K2CrBr4 (space group P4/mmm, #123)
functional: r²SCAN+U+rVV10
distance to the next valence band of its spin: 0.00 eV